According to vdW-DF3-opt2, GaNbCN in P-6m2, hexagonal has an E<sub>form</sub> of -0.14 eV per atom. At the HSE06+D3(BJ) level, C<sub>8</sub>H<sub>7</sub>BrO<sub>2</sub> in P-1, triclinic (at 2 GPa) shows a calculated band gap of 3.23 eV. According to PBEsol, RbNaAg<sub>2</sub>Se<sub>2</sub> in C2/m, monoclinic has an E<sub>form</sub> of -0.51 eV per atom. At the HSE06 level, PbOsF<sub>6</sub> in R-3, rhombohedral shows a cell volume per atom of 13.9 A^3/atom. At the r2SCAN level, Zr<sub>7</sub>PtSi<sub>8</sub> in Cm, monoclinic shows a mass density of 6.241 g/cm3, an avg. NN distance r<sub>NN</sub> of 2.554 Å, an a of 10.64 Å, a b lattice parameter of 7.505 Å, a unit-cell parameter c of 7.059 Å and a conventional unit-cell parameter β of 92.00 °. At the LDA level, D019 WIr<sub>3</sub> in P6<sub>3</sub>/mmc, hexagonal (remark: doubtful) shows a density of states N(E) averaged over approximately E<sub>F</sub> ± 0.2 eV of 0.606 states/eV per atom. According to PBEsol, VFeGa in I4mm, tetragonal has a compression modulus of 202 GPa. At the r2SCAN level, PtIrGeSi in Pm, monoclinic (+1.5% biaxial strain in (010), no Poisson relaxation) shows a density of states N(E) averaged over approximately E<sub>F</sub> ± 0.2 eV of 0.153 states/eV per atom, a strain energy per atom of 9.282 meV/atom and an average in-plane stress (tensile positive) of 6.381 GPa. According to PET-OMAD-S (machine-learned potential), Li2HgSiSe4 in Aem2 has a transverse acoustic velocity v<sub>T</sub> in polycrystalline form of 1.615 km/s and a θ<sub>D</sub> from the mean sound velocity of 187.3 K. According to HSE06, WCu<sub>6</sub>Al<sub>5</sub> in Cmmm, orthorhombic has a density of states N(E) averaged over approximately E<sub>F</sub> ± 0.4 eV of 0.258 states/eV per atom. At the mBEEF level, CaSbO3 in R-3 shows a strong optical absorption onset E<sub>onset</sub> at 10 μm⁻¹ of 2.392 eV, a reflectivity R(λ = 589 nm) of 21.54 %, a real refractive index (589 nm) of 2.732, an extinction coefficient k at 589 nm of 0.006, a real refractive index (193 nm) of 1.994 and an extinction coefficient k at 193 nm of 1.066. At the HSE06 level, Si<sub>9</sub>C<sub>7</sub> in P3m1, trigonal shows a density of states N(E) averaged over approximately E<sub>F</sub> ± 0.4 eV of 0.147 states/eV per atom.